Computed values

crystal; symmetry; method; formation energy [eV/atom]
Ca2Co2Ga; Immm; r2SCAN; -0.07
K3WO3F3; R3; r2SCAN; -2.76
NbAsTe; Immm; r2SCAN; -0.51
Y7MnBr12; R-3; r²SCAN+rVV10; -1.73
BaRh2In; R-3m; r2SCAN; -0.40
C2H10N2Nd2O16S4; P-1; r²SCAN+rVV10; -1.50
RbTl2TmCl6; R-3; r²SCAN+rVV10; -2.04
ScInCl4; Pbcn; r²SCAN+rVV10; -1.99
AgNiCrF6; P-31c; r²SCAN+U; -2.37
CoNi5; P4/mmm; r2SCAN; 0.00
Ti5VIr4; Pmma; r2SCAN; -0.77
KCmTe2; R-3m; r²SCAN+rVV10; -1.57
Ba2Au6SnSi; R-3m; r2SCAN; -0.54
SrRhCu; Imma; r2SCAN; -0.20
Ba4TiP4; P-43n; r²SCAN+rVV10; -1.32
K2CaMgSb2; P-4m2; r²SCAN+rVV10; -0.85
Mn2Fe3Ga3; Pmmm; r2SCAN; -0.13
HfRhPtCu; Pmmm; r2SCAN; -0.85
ordered Ca3Sb0.5As1.5; Cmc21; r²SCAN+rVV10; -1.26
AuHI; Fmmm; r²SCAN+rVV10; 0.00
Nb3Cr2Mn7; R-3m; r2SCAN; 0.14
BaLaRhO4; I4mm; r2SCAN; -2.52
Ta2Nb6V; P-1; r2SCAN; 0.02
CuAgZn; C2/m; r2SCAN; 0.00